First-principles data

When MnFe2Ni3 in P2/m is calculated with PBEsol, the vL (polycrystal) is 5.939 km s⁻¹, the polycrystalline transverse sound velocity is 3.397 km s⁻¹ and the θD from the mean sound velocity is 509.0 K.

We ran HSE06 on MgAg2SiSe4 in I-4 (remark: without LO-TO splitting) and found that its ω_max(Γ) is 407 cm-1.

We ran HSE06 on Cs2MoOCl5 in I4mm and found that its a-axis lattice constant is 7.396 Å, its unit cell dimension c is 10.46 Å, its calculated density is 3.220 g/cm^3 and its mean nearest-neighbour (NN) spacing is 2.540 Å.

When monoclinic La₂Se₂Po in C2/m is calculated with HSE06, the calculated energy band gap is 2.18 eV.

We ran r2SCAN on tetragonal Zn₂SiO₄ in I-42m and found that its heat of formation is -2.26 eV per atom. In experiments on Zn2SiO4 (R-3), the formation enthalpy is -1636.7 kJ/mol, or -2.4233 eV/atom (298 K).

When rhombohedral CaLa₂Ir in R3m (at p = 4 GPa) is calculated with SOGGA, the atomic volume is 31.0 Å3/atom.

When cubic MgNbCu₄ in F-43m is calculated with PBEsol, the heat of formation is 0.07 eV per atom.

When tetragonal K₂Rb₂SSe in P4mm is calculated with LDA, the average electron effective mass is 0.29 mₑ.

We ran r2SCAN on tetragonal LaCoSn₅ in P4/mmm and found that its lowest optical phonon frequency at Γ (imaginary shown as negative) is -27.77 cm-1.

We ran OFR2 on SnGe4Pb in Imm2 (at 3 GPa) and found that its density of states within about 0.2 eV of the Fermi energy is 0.131 states/eV per atom.

We ran PBEsol on tetragonal SrSc₂S₄ in I422 (in the SrAl₂S₄ lattice) (remark: doubtful) and found that its average high-frequency dielectric constant is 6.362 and its static refractive index n(0) averaged over directions is 2.522.

We ran LDA on tetragonal CaZrIr₂Al in I-4m2 and found that its density of states within about 0.2 eV of the Fermi energy is 0.511 states/eV per atom.

When Sr2SnI6 in C2/m is calculated with HSE06+D3(BJ), the atomic volume is 41.8 Å3/atom.

We ran PBEsol on monoclinic OsRuP₄ in P2/m (in the OsRuAs₄ lattice) and found that its lowest optical phonon frequency at Γ (imaginary shown as negative) is 134.6 cm-1.

When tetragonal MgHfN₂ in I4₁/amd is calculated with DD-r²SCANH, the calculated energy band gap is 2.03 eV.

When monoclinic Ca₂Ge₄AsP₃ in Pm (applied [010]–[001] shear of +6.75%) is calculated with LDA, the calculated energy band gap is 0.00 eV.